At the r2SCAN level, rhombohedral Zn15Ag2Th2 [R-3m] shows a magnetic moment of 0.00 μB/atom.